Relaxed structures from a DFT study of the Sb vacancy at the Al core of the 30° Shockley partial in AlSb (F-43m)

They can include metastable forms and reference structures, such as a clean host or a free molecule. Learned potentials proposed many of the starting structures, and made any amorphous part.

The defect in the dipole's cell (Al288Sb287, charge +1), relaxed in r2SCAN:
575
Lattice="23.3494 -21.4254 1.0394 22.1577 21.4254 -0.9375 0 0 17.4789" pbc="T T T"
Sb 13.61 10.276 -0.426
Al 31.298 11.131 -0.322
Al 16.138 11.198 -0.314
Sb 16.15 13.906 -0.329
Sb 18.728 6.691 -0.225
Sb 26.31 6.668 -0.178
Al 21.259 7.565 -0.184
Al 28.823 7.555 -0.227
Sb 21.23 10.239 -0.204
Sb 28.791 10.225 -0.237
Al 23.755 11.123 -0.191
Sb 23.757 13.799 -0.156
Al 18.712 14.715 -0.189
Al 26.275 14.688 -0.182
Al 26.382 3.997 -0.114
Sb 18.781 17.394 -0.098
Sb 26.299 17.364 -0.101
Al 21.325 18.287 -0.058
Al 24.005 0.434 0.036
Al 16.573 0.459 0.045
Sb 14.117 -0.489 0.137
Al 29.292 -3.116 0.234
Al 14.144 -3.171 0.302
Sb 34.471 -3.898 0.39
Al 11.688 -6.873 0.506
Al 34.447 -6.604 0.5
Sb 11.715 -4.242 0.511
Sb 9.139 -7.639 0.646
Al 6.646 -3.153 0.773
Al 37.04 -3.057 0.811
Sb 6.691 -0.459 0.93
Al 4.242 0.487 1.041
Sb 44.877 -0.456 1.155
Al 42.386 0.474 1.236
Sb 4.606 3.142 1.323
Sb 37.118 -0.399 1.382
Al 7.176 4.012 1.395
Sb 7.237 6.692 1.493
Al 37.558 4.163 1.723
Sb 37.618 6.804 1.706
Al 9.789 7.551 1.694
Al 12.342 11.177 1.742
Sb 12.438 3.077 1.822
Sb 35.068 3.293 1.85
Al 32.59 7.607 1.819
Sb 32.573 10.268 1.839
Al 14.966 4.012 1.944
Sb 14.907 6.693 1.852
Sb 30.095 6.677 1.949
Al 17.439 7.594 1.934
Sb 17.415 10.28 1.887
Sb 10.432 -0.671 2.001
Al 30.155 4.004 2.022
Sb 22.526 6.672 2.01
Al 25.047 7.557 2.007
Sb 25.014 10.23 1.991
Al 19.957 11.138 1.971
Al 27.532 11.113 1.955
Sb 19.97 13.816 1.999
Sb 27.523 13.785 1.986
Al 22.502 14.7 2.033
Sb 32.746 -0.447 2.136
Sb 20.075 3.118 2.062
Sb 27.654 3.106 2.073
Al 22.598 3.999 2.078
Sb 22.554 17.378 2.123
Al 25.081 18.28 2.109
Sb 25.313 -0.457 2.214
Al 20.241 0.449 2.241
Al 27.825 0.435 2.177
Sb 17.734 -0.449 2.29
Al 12.818 0.449 2.253
Sb 20.411 -18.281 2.428
Al 22.936 -17.382 2.373
Al 22.998 -6.682 2.446
Sb 22.937 -4.01 2.37
Al 17.881 -3.122 2.404
Al 25.46 -3.127 2.37
Sb 22.999 -14.708 2.453
Al 17.985 -13.782 2.533
Al 25.528 -13.819 2.457
Sb 17.984 -11.118 2.548
Sb 25.552 -11.142 2.483
Al 28.084 -10.258 2.526
Al 20.503 -10.237 2.492
Sb 20.477 -7.567 2.469
Sb 28.077 -7.579 2.492
Sb 15.38 -4.034 2.502
Sb 30.573 -4.008 2.466
Al 33.098 -3.077 2.514
Al 15.424 -6.709 2.556
Al 30.609 -6.686 2.567
Al 10.403 -3.288 2.624
Sb 33.165 -11.177 2.678
Al 12.939 -10.294 2.69
Sb 12.925 -7.631 2.718
Sb 35.715 -7.549 2.715
Al 35.019 0.774 2.681
Al 7.878 -6.762 2.845
Al 38.261 -6.685 2.93
Sb 7.888 -4.096 2.906
Sb 38.32 -4.002 2.993
Al 8.151 0.454 3.005
Al 40.884 -3.14 3.141
Sb 3.068 -0.462 3.232
Al 0.577 0.463 3.297
Sb 41.136 -0.467 3.392
Al 38.65 0.429 3.525
Sb 8.495 3.08 3.565
Sb 38.804 3.12 3.805
Al 11.074 3.91 3.94
Sb 11.071 6.615 3.909
Al 36.359 7.637 3.914
Al 33.856 4.196 4.048
Sb 33.826 6.83 4.024
Al 13.606 7.554 4.017
Sb 13.608 10.25 3.951
Al 31.315 11.129 4.048
Sb 18.716 6.691 4.138
Al 28.834 7.567 4.138
Sb 28.8 10.237 4.131
Al 16.148 11.139 4.076
Sb 16.171 13.821 4.087
Sb 16.253 3.118 4.171
Sb 31.423 3.108 4.195
Al 18.787 4.012 4.224
Sb 26.321 6.671 4.19
Al 21.251 7.564 4.184
Sb 21.226 10.24 4.159
Al 23.754 11.127 4.176
Sb 23.763 13.805 4.208
Al 18.712 14.696 4.192
Al 26.287 14.696 4.186
Al 31.514 0.414 4.346
Sb 23.876 3.109 4.273
Al 26.386 3.997 4.252
Sb 18.771 17.374 4.287
Sb 26.34 17.376 4.264
Al 21.308 18.278 4.324
Sb 29.02 -0.462 4.413
Sb 21.544 -0.45 4.414
Al 24.05 0.439 4.394
Al 16.409 0.452 4.442
Al 21.667 -3.121 4.548
Sb 24.166 -18.288 4.553
Al 19.15 -17.383 4.629
Al 26.704 -17.385 4.559
Sb 26.782 -14.71 4.646
Al 21.739 -13.816 4.647
Sb 24.261 -7.578 4.641
Sb 19.155 -4.015 4.585
Sb 26.732 -4.024 4.58
Al 29.255 -3.125 4.616
Sb 13.879 -0.47 4.562
Sb 19.219 -14.709 4.696
Al 29.322 -13.825 4.709
Sb 21.754 -11.141 4.674
Sb 29.359 -11.142 4.725
Al 24.279 -10.253 4.665
Al 16.725 -10.248 4.748
Sb 16.703 -7.58 4.729
Al 19.215 -6.687 4.657
Al 26.789 -6.697 4.663
Al 14.101 -3.141 4.676
Al 31.899 -10.254 4.838
Sb 31.915 -7.559 4.775
Sb 34.479 -3.91 4.756
Sb 14.215 -11.141 4.856
Al 11.632 -6.706 4.889
Al 34.448 -6.618 4.867
Sb 11.595 -4.007 4.897
Sb 9.135 -7.627 5.016
Al 6.709 -3.161 5.137
Al 37.06 -3.105 5.193
Sb 6.955 -0.475 5.246
Al 35.103 0.725 5.285
Al 4.421 0.452 5.384
Sb 44.816 -0.465 5.557
Al 42.328 0.454 5.636
Sb 37.417 -0.482 5.712
Sb 4.629 3.124 5.69
Al 7.189 3.998 5.748
Sb 7.244 6.681 5.853
Al 37.603 4.084 6.018
Sb 37.634 6.741 6.061
Al 9.791 7.544 6.058
Al 12.339 11.168 6.111
Sb 12.396 3.047 6.216
Sb 35.113 3.24 6.168
Sb 14.895 6.668 6.231
Al 32.579 7.629 6.239
Sb 32.568 10.284 6.234
Al 14.943 3.983 6.325
Sb 30.088 6.685 6.322
Al 17.435 7.564 6.314
Sb 17.422 10.244 6.275
Al 19.96 11.122 6.342
Al 27.53 11.108 6.326
Sb 20.08 3.122 6.427
Sb 27.644 3.107 6.446
Al 22.603 4.001 6.446
Al 30.143 4.012 6.357
Sb 22.527 6.674 6.376
Al 25.049 7.555 6.372
Sb 25.011 10.227 6.358
Sb 19.982 13.798 6.37
Sb 27.516 13.778 6.36
Al 22.509 14.696 6.401
Sb 32.951 -0.4 6.489
Sb 22.572 17.374 6.484
Al 25.093 18.286 6.466
Sb 17.764 -0.453 6.592
Sb 25.279 -0.462 6.613
Al 27.779 0.436 6.59
Al 20.264 0.452 6.573
Al 22.906 -17.389 6.748
Sb 22.928 -4.016 6.749
Al 25.448 -3.132 6.748
Sb 20.381 -18.297 6.796
Sb 22.986 -14.714 6.825
Al 25.514 -13.816 6.829
Sb 20.472 -7.575 6.847
Al 22.992 -6.689 6.822
Sb 15.383 -4.039 6.844
Sb 30.582 -3.996 6.827
Al 17.883 -3.125 6.759
Al 12.663 0.428 6.805
Al 17.984 -13.802 6.9
Sb 17.982 -11.134 6.924
Sb 25.546 -11.14 6.854
Al 28.08 -10.255 6.899
Al 20.499 -10.247 6.866
Sb 28.079 -7.575 6.862
Al 15.429 -6.712 6.916
Al 30.613 -6.679 6.934
Al 33.111 -3.056 6.866
Sb 33.163 -11.185 7.046
Al 12.94 -10.299 7.047
Sb 12.929 -7.637 7.024
Sb 35.706 -7.561 7.087
Al 7.871 -6.777 7.226
Al 10.375 -3.285 7.198
Al 38.257 -6.718 7.312
Sb 7.865 -4.114 7.313
Sb 38.311 -4.043 7.381
Al 40.867 -3.156 7.525
Sb 3.091 -0.452 7.541
Al 0.583 0.454 7.641
Al 7.995 0.482 7.558
Sb 10.366 -0.666 7.81
Sb 41.074 -0.485 7.809
Al 38.597 0.463 7.94
Sb 8.459 3.111 7.956
Sb 38.783 3.127 8.19
Al 11.053 3.927 8.323
Sb 11.063 6.627 8.284
Al 36.379 7.575 8.283
Sb 13.609 10.255 8.324
Al 33.863 4.05 8.379
Sb 33.859 6.717 8.385
Al 13.602 7.559 8.389
Al 31.297 11.127 8.432
Sb 16.275 3.117 8.54
Sb 18.726 6.692 8.516
Al 28.823 7.554 8.514
Sb 21.227 10.24 8.535
Sb 28.789 10.224 8.504
Al 16.152 11.134 8.453
Al 23.753 11.122 8.547
Sb 16.183 13.817 8.466
Al 31.617 0.481 8.638
Sb 23.871 3.105 8.647
Sb 31.387 3.136 8.552
Al 18.798 4.018 8.594
Al 26.385 3.996 8.627
Sb 26.309 6.668 8.564
Al 21.257 7.566 8.555
Sb 23.755 13.798 8.582
Al 18.727 14.686 8.558
Al 26.274 14.686 8.557
Sb 18.811 17.359 8.638
Sb 26.299 17.362 8.639
Al 21.337 18.28 8.688
Sb 21.494 -0.451 8.797
Sb 29.113 -0.453 8.755
Al 24.008 0.434 8.782
Al 16.572 0.459 8.784
Sb 24.154 -18.297 8.92
Al 26.697 -17.394 8.919
Sb 26.743 -4.017 8.949
Al 21.648 -3.123 8.921
Sb 14.117 -0.488 8.876
Al 19.14 -17.407 9.009
Sb 26.776 -14.718 9.008
Al 21.73 -13.826 9.021
Sb 21.755 -11.15 9.045
Al 24.278 -10.256 9.038
Sb 24.267 -7.58 9.012
Al 19.197 -6.692 9.03
Al 26.795 -6.692 9.034
Sb 19.135 -4.017 8.958
Al 14.143 -3.171 9.042
Al 29.271 -3.122 8.98
Sb 19.213 -14.729 9.07
Al 29.32 -13.841 9.072
Sb 29.353 -11.157 9.092
Al 16.71 -10.265 9.119
Sb 16.683 -7.591 9.103
Sb 31.9 -7.573 9.145
Sb 34.432 -3.937 9.123
Sb 14.201 -11.172 9.228
Al 31.891 -10.266 9.206
Al 34.428 -6.633 9.234
Al 11.686 -6.871 9.253
Sb 11.713 -4.24 9.254
Sb 9.138 -7.641 9.392
Al 6.644 -3.155 9.512
Al 37.004 -3.153 9.547
Sb 6.688 -0.461 9.673
Al 4.238 0.484 9.787
Sb 44.829 -0.462 9.933
Sb 37.215 -0.519 10.021
Al 42.301 0.42 10.025
Sb 4.605 3.14 10.065
Al 7.175 4.012 10.135
Sb 7.237 6.692 10.233
Sb 37.638 6.655 10.449
Al 9.789 7.551 10.435
Al 37.61 3.969 10.471
Al 12.341 11.178 10.484
Sb 12.439 3.076 10.563
Sb 35.077 3.226 10.579
Sb 14.909 6.689 10.598
Al 32.596 7.59 10.582
Sb 32.575 10.255 10.593
Sb 10.432 -0.669 10.736
Al 14.967 4.01 10.687
Sb 22.524 6.673 10.75
Sb 30.095 6.677 10.693
Al 17.444 7.58 10.688
Al 25.045 7.557 10.746
Sb 25.011 10.229 10.731
Sb 17.425 10.26 10.658
Al 19.963 11.131 10.719
Al 27.529 11.113 10.695
Sb 27.521 13.784 10.726
Sb 20.073 3.118 10.802
Sb 27.656 3.104 10.817
Al 22.597 4 10.818
Al 30.157 4.005 10.76
Sb 19.98 13.808 10.753
Al 22.508 14.696 10.778
Sb 32.766 -0.444 10.892
Al 27.829 0.434 10.932
Sb 22.562 17.372 10.869
Al 25.085 18.279 10.852
Sb 25.316 -0.46 10.963
Sb 17.731 -0.45 11.03
Al 12.818 0.449 10.992
Al 20.239 0.449 10.98
Al 22.893 -17.405 11.123
Sb 22.931 -4.018 11.112
Al 17.879 -3.124 11.144
Al 25.453 -3.131 11.115
Sb 20.364 -18.329 11.178
Sb 22.979 -14.73 11.196
Al 25.511 -13.83 11.199
Sb 25.544 -11.152 11.225
Al 20.49 -10.261 11.233
Sb 20.47 -7.585 11.21
Sb 28.075 -7.582 11.234
Al 22.99 -6.693 11.188
Sb 15.378 -4.035 11.242
Sb 30.57 -4.008 11.202
Al 35.149 0.651 11.214
Al 17.969 -13.832 11.272
Sb 17.975 -11.158 11.289
Al 28.078 -10.261 11.267
Al 15.421 -6.711 11.297
Al 30.609 -6.685 11.307
Al 33.099 -3.079 11.261
Sb 33.165 -11.175 11.418
Al 12.939 -10.302 11.433
Al 10.4 -3.284 11.363
Sb 12.924 -7.638 11.46
Sb 35.715 -7.547 11.451
Al 7.874 -6.76 11.587
Sb 7.886 -4.095 11.647
Al 38.263 -6.705 11.682
Sb 38.346 -4.026 11.712
Al 8.156 0.457 11.741
Al 40.912 -3.168 11.865
Sb 3.065 -0.462 11.979
Al 0.57 0.455 12.042
Sb 40.968 -0.502 12.186
Sb 8.499 3.084 12.303
Al 41.206 3.917 12.441
Al 38.275 -0.097 12.488
Sb 38.725 2.792 12.608
Sb 11.075 6.621 12.649
Al 36.379 7.585 12.626
Al 11.078 3.915 12.681
Sb 13.611 10.262 12.694
Al 33.89 4.112 12.799
Sb 33.85 6.761 12.772
Al 13.608 7.562 12.758
Al 31.31 11.131 12.787
Al 16.146 11.157 12.831
Sb 16.17 13.849 12.847
Sb 16.254 3.116 12.913
Sb 31.424 3.11 12.941
Sb 18.72 6.684 12.889
Sb 26.317 6.671 12.929
Al 21.253 7.562 12.927
Al 28.829 7.567 12.878
Sb 21.23 10.238 12.906
Sb 28.797 10.238 12.87
Al 23.756 11.125 12.919
Al 18.719 14.701 12.941
Al 26.289 14.695 12.927
Sb 23.874 3.108 13.012
Al 18.789 4.007 12.968
Al 26.384 3.998 12.991
Sb 23.767 13.803 12.952
Sb 18.774 17.377 13.038
Sb 26.343 17.375 13.006
Al 24.044 0.438 13.134
Al 31.548 0.425 13.101
Al 21.308 18.277 13.064
Sb 21.539 -0.454 13.153
Sb 29.05 -0.465 13.164
Al 16.407 0.451 13.182
Sb 24.163 -18.293 13.289
Al 26.702 -17.382 13.297
Sb 19.152 -4.022 13.324
Sb 26.735 -4.026 13.321
Al 21.662 -3.125 13.288
Sb 13.877 -0.47 13.302
Sb 19.175 -14.801 13.434
Sb 26.786 -14.704 13.383
Al 21.699 -13.863 13.386
Al 29.328 -13.811 13.447
Sb 21.736 -11.176 13.413
Al 24.263 -10.271 13.404
Sb 24.255 -7.591 13.381
Al 19.21 -6.695 13.395
Al 26.786 -6.703 13.403
Al 14.1 -3.141 13.415
Al 29.264 -3.132 13.357
Sb 29.375 -11.123 13.463
Al 16.72 -10.264 13.48
Sb 16.698 -7.593 13.465
Sb 31.955 -7.51 13.508
Sb 34.597 -3.779 13.454
Sb 14.218 -11.183 13.583
Al 31.918 -10.218 13.574
Al 11.628 -6.701 13.624
Al 34.497 -6.524 13.589
Sb 11.592 -4.003 13.634
Al 37.174 -2.599 13.692
Sb 9.132 -7.625 13.756
Al 6.71 -3.158 13.877
Al 35.163 0.643 13.868
Sb 6.968 -0.473 13.982
Al 4.437 0.457 14.115
Sb 44.785 -0.463 14.297
Al 42.29 0.468 14.328
Sb 4.639 3.129 14.422
Al 7.197 4.009 14.484
Sb 7.253 6.694 14.589
Al 37.607 4.051 14.691
Sb 37.634 6.716 14.796
Al 9.8 7.566 14.794
Al 12.35 11.212 14.844
Sb 35.157 3.113 14.936
Sb 12.399 3.05 14.955
Sb 14.897 6.672 14.971
Al 32.584 7.614 14.961
Sb 17.423 10.255 15.02
Sb 32.57 10.273 14.962
Al 14.944 3.986 15.065
Al 30.139 4.013 15.1
Sb 22.528 6.672 15.118
Sb 30.087 6.685 15.058
Al 17.434 7.571 15.057
Al 25.048 7.555 15.113
Sb 25.012 10.227 15.1
Al 19.962 11.126 15.087
Al 27.53 11.108 15.066
Sb 19.983 13.804 15.119
Sb 27.517 13.778 15.101
Al 22.511 14.697 15.143
Sb 33.037 -0.401 15.233
Sb 20.08 3.118 15.169
Sb 27.642 3.106 15.184
Al 22.602 4 15.186
Sb 22.57 17.376 15.225
Al 25.093 18.287 15.205
Sb 17.761 -0.455 15.331
Sb 25.28 -0.464 15.347
Al 20.261 0.448 15.312
Al 27.78 0.435 15.325
Sb 20.381 -18.293 15.533
Al 22.91 -17.383 15.479
Sb 22.929 -4.018 15.487
Al 17.881 -3.127 15.497
Al 25.45 -3.133 15.487
Al 12.664 0.429 15.546
Sb 22.987 -14.71 15.561
Al 17.981 -13.813 15.622
Al 25.517 -13.811 15.564
Sb 25.552 -11.135 15.59
Al 20.495 -10.253 15.6
Al 28.088 -10.247 15.635
Sb 20.47 -7.579 15.583
Sb 28.093 -7.566 15.598
Al 15.428 -6.715 15.649
Al 22.99 -6.691 15.559
Sb 15.381 -4.041 15.581
Sb 30.618 -3.985 15.56
Al 33.163 -3.061 15.577
Sb 17.978 -11.143 15.656
Al 30.631 -6.668 15.668
Sb 33.177 -11.157 15.782
Al 12.938 -10.3 15.761
Sb 12.927 -7.638 15.751
Sb 35.717 -7.5 15.814
Al 10.376 -3.282 15.937
Al 7.871 -6.772 15.964
Al 38.228 -6.535 15.992
Sb 38.247 -3.781 15.99
Sb 7.866 -4.11 16.053
Al 40.84 -3.131 16.259
Sb 3.108 -0.451 16.266
Al 0.609 0.466 16.346
Al 8.001 0.487 16.297
Sb 41.031 -0.444 16.519
Sb 10.368 -0.664 16.553
Sb 8.462 3.117 16.693
Sb 38.81 3.334 16.971
Sb 11.067 6.638 17.019
Al 36.362 7.611 16.991
Al 11.056 3.935 17.06
Al 33.864 4.034 17.112
Sb 33.86 6.707 17.104
Al 13.605 7.575 17.123
Al 38.781 0.74 17.2
Sb 16.275 3.116 17.278
Sb 31.387 3.134 17.289
Al 18.798 4.017 17.333
Al 31.634 0.481 17.369
Sb 23.87 3.105 17.385
Sb 21.493 -0.451 17.534
Sb 29.124 -0.449 17.478
Sb 24.171 -18.287 17.644
Al 26.712 -17.385 17.651
Al 19.208 -17.33 17.748
Sb 26.785 -14.709 17.742
Sb 24.276 -7.568 17.748
Sb 19.135 -4.015 17.695
Sb 26.759 -4.009 17.683
Al 21.649 -3.123 17.658
Sb 19.234 -14.668 17.807
Al 21.756 -13.796 17.758
Al 29.329 -13.831 17.809
Sb 21.767 -11.125 17.782
Sb 29.364 -11.145 17.829
Al 16.71 -10.258 17.849
Al 24.291 -10.242 17.775
Sb 16.683 -7.585 17.837
Al 19.198 -6.689 17.765
Al 26.806 -6.684 17.769
Sb 14.194 -11.145 17.948
Al 31.903 -10.25 17.945
Sb 31.917 -7.553 17.884
